Calculated properties

Formula	System	Method	Result
first transition state in the aqueous cleavage of the Zn-O bond of Zn(OH)(H2O)2-OGa(OH)2(H2O) (a cluster model of an oxide of In, Ga, Zn or Sn, such as IGZO or ITO) by oxalic acid	3 further explicit waters, etchant at 1 mol/L, a path on which the metal first binds the new group; at this point: Zn-O forms	ωB97M-V/SMD//B3LYP-D4	Wiberg bond order between the central Zn and the leaving O 0.14; intrinsic atomic orbital (IAO) charge on the Zn center 1.57 e; partial charge on the leaving oxygen from intrinsic atomic orbital analysis -0.94 e
first intermediate in the aqueous cleavage of the Zn-O bond of Zn(OH)(H2O)2-OZn(OH)(H2O)2 (a cluster model of an oxide of In, Ga, Zn or Sn, such as IGZO or ITO) by oxalic acid	3 further explicit waters, etchant at 1 mol/L, a path on which the metal first binds the new group; at this point: with the bond whole and a new group other than water on the metal	ωB97M-V/SMD//B3LYP-D4	Wiberg bond order between the central Zn and the leaving O 0.17; intrinsic atomic orbital (IAO) charge on the Zn center 1.56 e; partial charge on the leaving oxygen from intrinsic atomic orbital analysis -1.10 e
intermediate in the aqueous cleavage of the Zn-O bond of Zn(OH)(H2O)2-OSn(OH)3 (a cluster model of an oxide of In, Ga, Zn or Sn, such as IGZO or ITO) by F⁻	3 further explicit waters, etchant at 1 mol/L, a path on which the metal first binds the new group; at this point: with the bond whole and a new group other than water on the metal	ωB97M-V/SMD//B3LYP-D4	Wiberg bond order between the central Zn and the leaving O 0.16; intrinsic atomic orbital (IAO) charge on the Zn center 1.57 e; partial charge on the leaving oxygen from intrinsic atomic orbital analysis -1.00 e; Wiberg index of the Zn–F bond just formed 0.18
first transition state in the aqueous cleavage of the Zn-O bond of Zn(OH)(H2O)2-OGa(OH)2(H2O) (a cluster model of an oxide of In, Ga, Zn or Sn, such as IGZO or ITO) by HCl	3 further explicit waters, etchant at 1 mol/L, its parts already together, a path on which the metal first binds the new group; at this point: Zn-Cl forms	ωB97M-V/SMD//B3LYP-D4	Wiberg bond order between the central Zn and the leaving O 0.17; intrinsic atomic orbital (IAO) charge on the Zn center 1.56 e; partial charge on the leaving oxygen from intrinsic atomic orbital analysis -0.96 e; Wiberg bond index (WBI) for the incipient Zn–Cl bond 0.05
aqueous species Zn(OH)(H2O)2–OSn(OH)3	reactant, before attack at the bond written as a dash	ωB97M-V/SMD//B3LYP-D4	Wiberg bond order between the central Zn and the leaving O 0.20; intrinsic atomic orbital (IAO) charge on the Zn center 1.55 e; partial charge on the leaving oxygen from intrinsic atomic orbital analysis -1.22 e; energy of the highest occupied molecular orbital -10.259 eV; lowest virtual orbital energy εL (possibly a diffuse state) -0.176 eV
second intermediate in the aqueous cleavage of the Zn-O bond of Zn(OH)(H2O)2-OSn(OH)3 (a cluster model of an oxide of In, Ga, Zn or Sn, such as IGZO or ITO) by oxalic acid	3 further explicit waters, etchant at 1 mol/L, a path on which the metal first binds the new group; at this point: with the bond whole and a new group other than water on the metal	ωB97M-V/SMD//B3LYP-D4	Wiberg bond order between the central Zn and the leaving O 0.13; intrinsic atomic orbital (IAO) charge on the Zn center 1.57 e; partial charge on the leaving oxygen from intrinsic atomic orbital analysis -0.95 e
third transition state in the aqueous cleavage of the Zn-O bond of Zn(OH)(H2O)2-OZn(OH)(H2O)2 (a cluster model of an oxide of In, Ga, Zn or Sn, such as IGZO or ITO) by H2PO4⁻	3 further explicit waters, etchant at 1 mol/L, a path on which the metal first binds the new group; at this point: Zn-O breaks	ωB97M-V/SMD//B3LYP-D4	Wiberg bond order between the central Zn and the leaving O 0.03; intrinsic atomic orbital (IAO) charge on the Zn center 1.56 e; partial charge on the leaving oxygen from intrinsic atomic orbital analysis -1.08 e
aqueous Zn(OH)(H2O)2-OZn(OH)(H2O)2	before any attack on the bond shown by the dash, its lowest tautomer has a proton moved	ωB97M-V/SMD//B3LYP-D4	Wiberg bond order between the central Zn and the leaving O 0.16; intrinsic atomic orbital (IAO) charge on the Zn center 1.54 e; partial charge on the leaving oxygen from intrinsic atomic orbital analysis -1.17 e; energy of the highest occupied molecular orbital -10.229 eV; lowest virtual orbital energy εL (possibly a diffuse state) 0.430 eV
second intermediate in the aqueous cleavage of the Zn-O bond of Zn(OH)(H2O)2-OSn(OH)3 (a cluster model of an oxide of In, Ga, Zn or Sn, such as IGZO or ITO) by HF with H3O⁺	3 further explicit waters, etchant at 1 mol/L, its parts already together, a path on which the metal first binds the new group; at this point: with the bond whole and a new group other than water on the metal	ωB97M-V/SMD//B3LYP-D4	Wiberg bond order between the central Zn and the leaving O 0.07; intrinsic atomic orbital (IAO) charge on the Zn center 1.58 e; partial charge on the leaving oxygen from intrinsic atomic orbital analysis -0.76 e; Wiberg index of the Zn–F bond just formed 0.16
the first transition state in the aqueous cleavage of the Zn-O bond of Zn(OH)(H2O)2-OZn(OH)(H2O)2 (a cluster model of an oxide of In, Ga, Zn or Sn, such as IGZO or ITO) by two HF	3 further explicit waters, etchant at 1 mol/L, its parts already together, a path on which the metal first binds the new group; at this point: Zn-F forms	ωB97M-V/SMD//B3LYP-D4	Wiberg bond order between the central Zn and the leaving O 0.19; intrinsic atomic orbital (IAO) charge on the Zn center 1.56 e; partial charge on the leaving oxygen from intrinsic atomic orbital analysis -1.18 e; Wiberg bond index (WBI) for the incipient Zn–F bond 0.04
intermediate in the aqueous cleavage of the Zn-O bond of Zn(OH)(H2O)2-OSn(OH)3 (a cluster model of an oxide of In, Ga, Zn or Sn, such as IGZO or ITO) by H3PO4	3 further explicit waters, etchant at 1 mol/L, a path on which the metal first binds the new group; at this point: with the bond whole and a new group other than water on the metal	ωB97M-V/SMD//B3LYP-D4	Wiberg bond order between the central Zn and the leaving O 0.12; intrinsic atomic orbital (IAO) charge on the Zn center 1.57 e; partial charge on the leaving oxygen from intrinsic atomic orbital analysis -0.95 e
first intermediate in the aqueous cleavage of the Zn-O bond of Zn(OH)(H2O)2-OGa(OH)2(H2O) (a cluster model of an oxide of In, Ga, Zn or Sn, such as IGZO or ITO) by oxalic acid	3 further explicit waters, etchant at 1 mol/L, a path on which the metal first binds the new group; at this point: with the bond whole and a new group other than water on the metal	ωB97M-V/SMD//B3LYP-D4	Wiberg bond order between the central Zn and the leaving O 0.12; intrinsic atomic orbital (IAO) charge on the Zn center 1.56 e; partial charge on the leaving oxygen from intrinsic atomic orbital analysis -0.94 e
second transition state in the aqueous cleavage of the Zn-O bond of Zn(OH)(H2O)2-OGa(OH)2(H2O) (a cluster model of an oxide of In, Ga, Zn or Sn, such as IGZO or ITO) by HCl	3 further explicit waters, etchant at 1 mol/L, its parts already together, a path on which the metal first binds the new group; at this point: Zn-O breaks	ωB97M-V/SMD//B3LYP-D4	Wiberg bond order between the central Zn and the leaving O 0.04; intrinsic atomic orbital (IAO) charge on the Zn center 1.52 e; partial charge on the leaving oxygen from intrinsic atomic orbital analysis -0.91 e
first transition state in the aqueous cleavage of the Zn-O bond of Zn(OH)(H2O)2-OIn(OH)2(H2O) (a cluster model of an oxide of In, Ga, Zn or Sn, such as IGZO or ITO) by H2O2 (keeping its O-O bond)	3 further explicit waters, etchant at 1 mol/L, a path on which the metal first binds the new group; at this point: Zn-O forms and 2 H transfers	ωB97M-V/SMD//B3LYP-D4	Wiberg bond order between the central Zn and the leaving O 0.17; intrinsic atomic orbital (IAO) charge on the Zn center 1.56 e; partial charge on the leaving oxygen from intrinsic atomic orbital analysis -1.02 e; Wiberg bond index (WBI) for the incipient Zn–O bond 0.08
intermediate in the aqueous cleavage of the Zn-O bond of Zn(OH)(H2O)2-OZn(OH)(H2O)2 (a cluster model of an oxide of In, Ga, Zn or Sn, such as IGZO or ITO) by HF2⁻ with NH4⁺	3 further explicit waters, etchant at 1 mol/L, its parts already together, a path on which the metal first binds the new group; at this point: with the bond whole and a new group other than water on the metal	ωB97M-V/SMD//B3LYP-D4	Wiberg bond order between the central Zn and the leaving O 0.19; intrinsic atomic orbital (IAO) charge on the Zn center 1.55 e; partial charge on the leaving oxygen from intrinsic atomic orbital analysis -1.19 e; Wiberg index of the Zn–F bond just formed 0.14